According to harmonic transition-state theory on rev-vdW-DF2, the surface reaction MoOF$_4$_ads → MoOF$_3$_ads + F_ads on Mo(110) with 14.3 × 10¹⁴ cm⁻² of preadsorbed Al (periodic surface cell of 1.12 square nanometres) (remark: this method missed its lab check on clean surfaces' barriers; may be too fast, as any rise to the separated fragments isn't counted) has a log10 of the reaction probability per incident gas molecule at 300 °C of 0.0. At the harmonic transition-state theory on r2SCAN+rVV10//rev-vdW-DF2 level, O abstraction from HCOOH* forming CHOH* and O* on Ru(0001) functionalized with 2.5 acac per nm² (1.59 nm² cell, acac: acetylacetonate) (remark: the same calculation in rev-vdW-DF2 missed its lab check on clean surfaces' barriers; any barrier to entering the layer is left out) shows a log10(reaction probability per collision from the gas) at 300 °C, site blocking by the layer ignored of -5.6. At the harmonic transition-state theory on rev-vdW-DF2 level, the elementary step CH$_3$CH$_2$OH* → CH$_3$CH$_2$O* + H* on EtCp-covered Ir(111) (1.9 EtCp nm⁻²) (periodic surface cell of 1.61 square nanometres) (remark: this method missed its lab check on clean surfaces' barriers; any barrier to entering the layer is left out) shows a log10(reaction probability per collision from the gas) at 300 °C, site blocking by the layer ignored of -3.3. According to harmonic transition-state theory on optB88-vdW//rev-vdW-DF2, the reaction RhCp(CO)2* → Rh(CO)2* + (Cp)* on Rh(211) precovered with 7.9 NH per nm² (1.78 nm² cell) (remark: the same calculation in rev-vdW-DF2 missed its lab check on clean surfaces' barriers; may be too fast, as any rise to the separated fragments isn't counted) has a log10(reaction probability per collision from the gas) at 300 °C, site blocking by the layer ignored of 0.0.